Zn<sub>8</sub>S<sub>2</sub>Se<sub>3</sub>Te<sub>3</sub> [Pm, #6] (-4.5% biaxial strain in the (001) plane) was studied in DFT (PBE), where its energy difference ΔE with respect to the unstrained lattice equals 38.35 meV/atom and its half-trace of the in-plane stress tensor (compression negative) equals -5.752 GPa.
Within MACE-MPA-0+D3(BJ) (machine-learned potential), MoSSe [P-3m1, #164] (-4.5% biaxial strain in the (0001) plane, other dimensions held) is found to have an energy difference ΔE with respect to the unstrained lattice of 80.56 meV/atom and a half-trace of the in-plane stress tensor (compression negative) of -16.79 GPa.
CuZr [Cm, #8] (-2.4% biaxial strain in the (100) plane) was studied in EAM (force field) (remark: doubtful: it relaxed to a cell whose proportions differ from the given one's by over 8%), where its energy difference ΔE with respect to the unstrained lattice equals 9.111 meV/atom and its half-trace of the in-plane stress tensor (compression negative) equals -3.126 GPa.
SrCa6Cd [P4/mmm] (-1.6% biaxial strain in the (001) plane) was studied in PET-OMat-S (machine-learned potential) (remark: doubtful: it relaxed to a cell whose proportions differ from the given one's by over 8%), where its energy difference ΔE with respect to the unstrained lattice equals 0.825 meV/atom and its half-trace of the in-plane stress tensor (compression negative) equals -0.206 GPa.
baddeleyite-type NbNO [P21/c] (-1.5% biaxial strain in the (001) plane) was studied in DFT (PBEsol), where its energy difference ΔE with respect to the unstrained lattice equals 8.217 meV/atom and its half-trace of the in-plane stress tensor (compression negative) equals -8.120 GPa.
Within DFT (PBE), GeSi<sub>3</sub>O<sub>8</sub> [Immm, #71] (+2.25% biaxial strain in the (001) plane, other dimensions held) is found to have an energy difference ΔE with respect to the unstrained lattice of 19.19 meV/atom and a half-trace of the in-plane stress tensor (compression negative) of 15.21 GPa.
Within EAM (force field), TiMo [Cmmm] (-2.4% uniaxial strain along [010]) (remark: doubtful: it relaxed to a cell whose proportions differ from the given one's by over 8%) is found to have an energy difference ΔE with respect to the unstrained lattice of 6.664 meV/atom and a σ (uniaxial, tension positive) of -5.351 GPa.
rock-salt SnSe (+1.5% uniaxial strain along [001]) was studied in PET-OMat-S (machine-learned potential), where its energy difference ΔE with respect to the unstrained lattice equals 2.048 meV/atom and its σ (uniaxial, tension positive) equals 1.542 GPa.
Within GFN1-xTB (tight binding), GeSi<sub>2</sub>N<sub>4</sub> [Cc, #9] (-1.6% uniaxial strain along [010]) is found to have an energy difference ΔE with respect to the unstrained lattice of 2.047 meV/atom and a σ (uniaxial, tension positive) of -3.746 GPa.
Pd<sub>3</sub>Cu [Cmmm, #65] (-1.6% biaxial strain in the (001) plane) was studied in DFT (PBEsol) (remark: doubtful), where its energy difference ΔE with respect to the unstrained lattice equals 7.154 meV/atom.
BaSrTi2O6 [P4/mmm] (+1.5% uniaxial strain along [001]) was studied in PET-OMat-S (machine-learned potential), where its energy difference ΔE with respect to the unstrained lattice equals 2.007 meV/atom and its σ (uniaxial, tension positive) equals 3.328 GPa.
Within DFT (LDA), SnGe<sub>5</sub> [C2/m, #12] (-0.5% biaxial strain in the (001) plane) is found to have an energy difference ΔE with respect to the unstrained lattice of 0.506 meV/atom and a half-trace of the in-plane stress tensor (compression negative) of -0.696 GPa.
Within RPBE, MgZnO<sub>2</sub> [P3m1, #156] (-1.5% uniaxial strain along [1-100]) is found to have an energy difference ΔE with respect to the unstrained lattice of 1.119 meV/atom and a σ (uniaxial, tension positive) of -1.789 GPa.
Within PET-OMat-S (machine-learned potential), Ge<sub>3</sub>Si<sub>3</sub>N<sub>8</sub> [C2, #5] (+2% biaxial strain in the (010) plane, other dimensions held) is found to have an energy difference ΔE with respect to the unstrained lattice of 12.52 meV/atom and a half-trace of the in-plane stress tensor (compression negative) of 9.011 GPa.
MgZn<sub>5</sub>O<sub>6</sub> [C222, #21] (+3% uniaxial strain along [001]) was studied in rigid-ion Morse (force field), where its energy difference ΔE with respect to the unstrained lattice equals 1.582 meV/atom and its σ (uniaxial, tension positive) equals 1.562 GPa.
Within PET-OMat-S (machine-learned potential), Co<sub>3</sub>Ni<sub>2</sub>Si<sub>10</sub> [R-3m, #166] (-1.5% biaxial strain in the (11-20) plane) is found to have an energy difference ΔE with respect to the unstrained lattice of 4.670 meV/atom and a half-trace of the in-plane stress tensor (compression negative) of -4.086 GPa.
SnSSe [R3m, #160] (+1.6% uniaxial strain along [1-100]) was studied in DFT (PBE), where its energy difference ΔE with respect to the unstrained lattice equals 1.169 meV/atom and its σ (uniaxial, tension positive) equals 0.869 GPa.
Within MACE-MPA-0 (machine-learned potential), TiIrCo<sub>2</sub> [P4/mmm, #123] (-0.5% biaxial strain in the (110) plane) is found to have an energy difference ΔE with respect to the unstrained lattice of 0.743 meV/atom and a half-trace of the in-plane stress tensor (compression negative) of -1.883 GPa.
Within rigid-ion Morse (force field), BaSr<sub>2</sub>O<sub>3</sub> [P-3m1, #164] (-1% uniaxial strain along [0001]) is found to have an energy difference ΔE with respect to the unstrained lattice of 0.359 meV/atom and a σ (uniaxial, tension positive) of -0.630 GPa.
HgZnSe2 [P3m1] (-1.6% biaxial strain in the (10-10) plane) was studied in DFT (LDA), where its energy difference ΔE with respect to the unstrained lattice equals 3.641 meV/atom and its half-trace of the in-plane stress tensor (compression negative) equals -1.485 GPa.
An ultrathin sheet of Hf<sub>3</sub>Se<sub>5</sub>Te (+0.8% uniaxial strain along a shortest lattice vector) was studied in PET-OMAD-S (machine-learned potential), where its energy difference ΔE with respect to the unstrained lattice equals 0.437 meV/atom and its uniaxial stress (tension positive) equals 0.443 N/m.
Ba<sub>2</sub>MnVO<sub>6</sub> [Pmm2, #25] (+3% biaxial strain in the (001) plane, other dimensions held) was studied in DFT (PBEsol) (remark: doubtful), where its energy difference ΔE with respect to the unstrained lattice equals 18.60 meV/atom.
HfZrNb<sub>2</sub>O<sub>8</sub> [P-4m2, #115] (+1.5% biaxial strain in the (001) plane) was studied in DFT (PBE), where its energy difference ΔE with respect to the unstrained lattice equals 8.169 meV/atom and its half-trace of the in-plane stress tensor (compression negative) equals 8.091 GPa.
Within EAM (force field), Ta [Im-3m] (+1.5% biaxial strain in the (001) plane, other dimensions held) is found to have an energy difference ΔE with respect to the unstrained lattice of 10.34 meV/atom and a half-trace of the in-plane stress tensor (compression negative) of 5.922 GPa.